ordered W0.5Mo0.5S1.75Se0.25 in Cm, No. 8, +2.4% equibiaxial strain in (100) by PBE+D3(BJ) → volume 18.4 Å³ per atom